First-principles data

Calculations on a Be-for-Zn substitution in ordered inverse spinel O₄SnZn₂ [P4₁22, #91] (4a site, CN = 6 (O), d_avg = 2.13 Å) with r²SCAN yield a d_NN(Be–O) at q = +1 of 1.57 Å, a Be off-site displacement, q = +1 of 0.83 Å, a d_NN(Be–O) at q = 0 of 1.58 Å and a Be off-site displacement, q = 0 of 0.70 Å. Calculations on a Be-for-Hf substitution in ordered Hf₀.₅Zr₀.₅O₂ [P2₁, #4] (alloy with ordered site occupancies) with DD-RSH-CAM (remark: this charge state isn't settled) yield a d_NN(Be–O) at q = 0 of 1.61 Å, a Be off-site displacement, q = 0 of 0.82 Å, a d_NN(Be–O) at q = -2 of 1.55 Å and a Be off-site displacement, q = -2 of 1.06 Å.